Computed values

DFT-PBEsol gives Nb$_{2}$PtCu (I4/mmm, #139) a density of electronic states g(E) within roughly 0.2 eV on either side of the Fermi level of 0.689 states/eV per atom, an average band velocity magnitude at E$_{F}$ of 5.543 10⁵ m/s, a polycrystalline shear modulus in the Voigt-Reuss-Hill approximation of 77.05 GPa, an isotropic Young's modulus in the Voigt–Reuss–Hill (VRH) scheme of 206.5 GPa, a c$_{11}$ of 251.7 GPa and a c$_{12}$ of 207.0 GPa.

SG4 gives Pb$_{5}$Ge$_{2}$Si$_{3}$ (Imm2, #44) (at the lattice parameters of Sn$_{5}$Ge$_{2}$Si$_{3}$) a density of electronic states g(E) within roughly 0.2 eV on either side of the Fermi level of 0.192 states/eV per atom.

WC gives ScAuAg (I4mm, #107) (uniaxial [110] strain of -2%) a density of electronic states g(E) within roughly 0.2 eV on either side of the Fermi level of 0.371 states/eV per atom and an average band velocity magnitude at E$_{F}$ of 5.422 10⁵ m/s.

rSCAN gives Zr$_{2}$Al (I4/mcm, #140) (+4.5% strain along [100], no Poisson relaxation) a density of electronic states g(E) within roughly 0.2 eV on either side of the Fermi level of 1.146 states/eV per atom.

DFT-PBEsol gives PtNiGe$_{2}$Si$_{2}$ (R$\bar{3}$m, #166) (+2.4% strain along [0001], no Poisson relaxation) a density of electronic states g(E) within roughly 0.2 eV on either side of the Fermi level of 0.351 states/eV per atom, an energy relative to the unstrained structure of 4.515 meV atom⁻¹ and a tension-positive uniaxial stress of 3.739 GPa.

SCAN+rVV10 gives BaCdTe2 (I-4m2) (on the lattice of BaCuTe2) a density of electronic states g(E) within roughly 0.2 eV on either side of the Fermi level of 0.155 states/eV per atom and an average band velocity magnitude at E$_{F}$ of 4.818 10⁵ m/s.

SCAN predicts that LaAuIn$_{5}$ (P4/mmm, #123) has a density of electronic states g(E) within roughly 0.2 eV on either side of the Fermi level of 0.379 states/eV per atom.

DFT-r2SCAN predicts that K2TiTaO6 (Fm-3m) has a density of electronic states g(E) within roughly 0.2 eV on either side of the Fermi level of 0.468 states/eV per atom.